PBEsol+U+V (U and V by linear response) predicts that CoFeVO5 (space group C2/c, monoclinic) (element: Co) has a highest PBEsol+U+V on-site magnetic moment of 3.89 μ_B.
r2SCAN+rVV10 gives HfZrO2S2 (space group R-3m, rhombohedral) a net magnetization of 0.00 Bohr magnetons per atom.